Calculated properties

CrGeO4 (P-421m), on the lattice of MoGeO4 / DFT-PBEsol / density of states within about 0.4 eV of the Fermi energy: 0.238 states/eV per atom / DOS spin polarization near E$_F$: 99.70 % / max. atomic spin moment m$_s$: 2.077 Bohr magnetons
Be1 Hg1 N4 Si2 (No. 21) / mBEEF / density of states within about 0.2 eV of the Fermi energy: 0.193 states/eV per atom
B4 In1 P4 Sb1 (No. 44) / MACE-MPA-0 (machine-learned potential) / Debye temperature from elastic constants: 379.9 K
cubic perovskite TlNiF$_3$ (No. 221) / DFT-r2SCAN / net spin moment: 0.00 μB/atom [measured: TlNiF3 (6H, P63/mmc): saturation moment per atom 0.084 μB (77 K)]
B2 IrAl (Pm-3m), at 8 GPa / revTPSS / density of states within about 0.2 eV of the Fermi energy: 0.249 states/eV per atom / average Fermi velocity: 4.708 10⁵ m/s
Bi1 Cr2 Te6 (No. 162), collinear AFM, moments changing sign from one (11$\bar{2}$0) plane to the next / HLE17 / net spin moment: 0.00 μB/atom
Au6 Si1 (No. 148) / DFT-HSE06 / density of states within about 0.2 eV of the Fermi energy: 0.222 states/eV per atom
Al4 Cu1 Ru1 (No. 12), +1.5% uniaxial deformation along [100] / DFT-r2SCAN / unit cell dimension a: 9.019 Å / lattice constant b: 3.153 Å / unit-cell edge length c: 6.251 Å / mass density: 5.436 g/cm³ / mean NN distance: 2.576 Å / minimum first-shell distance around Cu: 2.563 Å
Li7 Nb1 O6 (No. 146) / PBE0 / theoretical band gap: 6.14 eV
ordered Zn$_{0.2}$Cd$_{0.8}$Se (No. 82) / DFT-PBEsol / mass density: 5.607 g/cm³ / mean NN distance: 2.540 Å / unit cell dimension a: 9.476 Å / unit-cell edge length c: 6.002 Å / average distance from the Zn site to its 4 nearest neighbors: 2.450 Å
Ga2Al4P3Sb3 (P-4m2), -3.6% biaxial strain in the (001) plane / DFT-HSE06 (remark: doubtful) / harmonic average of the effective mass of holes over crystal directions: 0.221 mₑ
Co4 Ni1 (No. 71), +1.6% isotropic strain within the (100) plane / DFT-PBEsol / net spin moment: 1.42 μB/atom
Sr2HfIrO6 (C2/m), at 10 GPa / DFT-PBEsol / density of states within about 0.2 eV of the Fermi energy: 0.497 states/eV per atom / DOS spin polarization near E$_F$: -21.44 % / max. atomic spin moment m$_s$: 0.362 Bohr magnetons
C4 Cl3 Co1 O4 Si1 (No. 146), +0.75% uniaxial deformation along [11$\bar{2}$0] / r2SCAN+D3(BJ) / electron effective mass: 6.71 mₑ
As1 Au1 Cu2 Se4 (No. 111) / DFT (LDA) / V/N: 19.1 Å^3/atom
Hf1 N7 Zr6 (No. 166), external pressure of 9 GPa / DFT-r2SCAN / volume change: -3.118 %
Mn6 N2 Sn1 Zn1 (No. 123), in the unit cell of Mn$_6$ZnGeN$_2$ / DFT-PBEsol / mean NN distance: 2.008 Å / average distance from the Sn site to its 12 nearest neighbors: 2.655 Å
Nb1 Se2 Te2 W1 (No. 156), +0.5% isotropic strain within the (0001) plane / DFT-r2SCAN (remark: doubtful: the average over energy may be far from the value at the Fermi level itself, and can even change the other way) / density of states within about 0.4 eV of the Fermi energy: 0.439 states/eV per atom
Al1 In4 P3 Sb2 (No. 44), external pressure of 2 GPa / DFT-HSE06 / theoretical band gap: 0.91 eV
O6 Sn2 W1 (No. 136) / DFT-r2SCAN / refractive index at 589 nm: 1.664 / refractive index at 193 nm: 1.656 / optical constant k at λ = 193 nm: 0.890
Au1 Hf1 Mn1 (No. 107), in the unit cell of HfPdMn / HISS / density of states within about 0.4 eV of the Fermi energy: 0.326 states/eV per atom / max. atomic spin moment m$_s$: 4.238 Bohr magnetons
WHfS4 (P-6m2) / DFT (LDA) / V/N: 18.7 Å^3/atom
Ba4 I2 S1 Te1 (No. 74) / DFT-r2SCAN / mass density: 4.951 g/cm³ / mean NN distance: 3.311 Å / unit cell dimension a: 9.544 Å / lattice constant b: 13.73 Å / unit-cell edge length c: 9.859 Å
Co2Ni2Cu (R3m) / PBEsol+DMFT / largest lasting magnetic moment of any d shell in the paramagnetic regime: 0.927 Bohr magnetons / max. instantaneous d moment: 1.648 Bohr magnetons / m*/m$_{band}$: 2.316